First-principles data

[r²SCAN] CN3Zr4 (No. 221), (110) slab, terminated by a half layer of Zr2N2, with Zr2CN beneath: shift of the outer Zr atoms toward the vacuum, relative to the slab midplane = -0.21 Å, shift of the outer N atoms toward the vacuum, relative to the slab midplane = -0.14 Å
[r²SCAN] Zn4B6O12Se (I-43m), (110) surface, ending in half a plane of B over 2 O: occupied surface-state energy relative to the VBM = 0.43 eV, offset of the empty surface band minimum below the bulk CBM = 0.66 eV, direction-averaged surface stress (tensile positive) = 0.4 N/m